Computed values

CsCrF3 (P3121); r²SCAN; formation energy: -2.86 eV atom⁻¹
hexagonal Co2Th2I (No. 194), treated as non-magnetic; r2SCAN+rVV10; formation energy: -0.47 eV atom⁻¹
orthorhombic RbSbF6 (No. 63); GGA-PBE; formation energy: -2.54 eV atom⁻¹
orthorhombic Co3Se2S (No. 67); r²SCAN; formation energy: -0.26 eV atom⁻¹
Mn4FeIr3H (P4/mmm); r²SCAN; formation energy: -0.31 eV atom⁻¹
trigonal AlScCO (No. 164); r2SCAN+rVV10; formation energy: -1.92 eV atom⁻¹
L10 PtNi; r²SCAN; formation energy: -0.13 eV atom⁻¹; vs experiment: Pt0.5Ni0.5 (alloy, Fm-3m): formation enthalpy = -9.264 kJ/mol (298 K, solid solution, from solid Pt and Ni)
NaOH (I4/m); GGA-PBE; formation energy: -1.30 eV atom⁻¹; vs experiment: NaOH (rhombic, Cmcm): formation enthalpy = -425 kJ/mol, or -1.47 eV/atom (298 K)